r²SCAN gives ilmenite NaBiO<sub>3</sub> an elastic stiffness constant C<sub>11</sub> of 166 GPa, an elastic stiffness constant C<sub>12</sub> of 83.2 GPa, an elastic stiffness constant C<sub>13</sub> of 27.1 GPa, an elastic stiffness constant C<sub>33</sub> of 76.7 GPa, an elastic stiffness constant C<sub>44</sub> of 21.0 GPa and an elastic stiffness constant C<sub>14</sub> of 4.1 GPa.